First-principles data

| compound | case | method | remark | lower limit of log10 of the uptake rate on Ru(0001) divided by that on Si3N4 terminated with H at 150 °C | lower limit of log10 of the uptake rate on Ru(0001) divided by that on Si3N4 terminated with H at 250 °C | lower limit of log10 of the uptake rate on Ru(0001) divided by that on Si3N4 terminated with H at 350 °C | upper estimate of the decadic logarithm of the uptake-rate ratio of Ru(0001) to H-terminated Si3N4 at 150 °C | upper estimate of the decadic logarithm of the uptake-rate ratio of Ru(0001) to H-terminated Si3N4 at 250 °C | upper estimate of the decadic logarithm of the uptake-rate ratio of Ru(0001) to H-terminated Si3N4 at 350 °C |
|---|---|---|---|---|---|---|---|---|---|
| bare Ru(0001) versus β-Si3N4(0001) with 6.0 Si-H and 6.0 NH per nm² | initial uptake of tricarbonyl(2,3-dimethylbutadiene)ruthenium with no inhibitor, precursor partial pressure 10 Pa | transition-state theory on r2SCAN+rVV10 (no better than guessing on published processes) | this method missed its lab check on sticking probabilities; first steps on ideal surfaces, not a film's selectivity; the limits are for a further step that takes 1 s or no time; this approach missed its lab check on selectivity; uptake on Ru(0001) may be too high | 22.1 | 18.8 | 16.6 | 25.3 | 21.2 | 18.4 |